formula, space group, case, theory, E_form [eV atom⁻¹]
Mn₂BeB₅, No. 8, -, r²SCAN, -0.11
La₂B₇C, No. 100, treated as non-magnetic, GGA-PBE, -0.42